Simulation summary

crystal & space group & method & volume [Å³ per atom] \\
\hline
2H-AlP & - & PBEsol & 20.5 \\
tetragonal Zr$_{2}$N & P4$_{2}$/mnm & PBEsol & 15.7 \\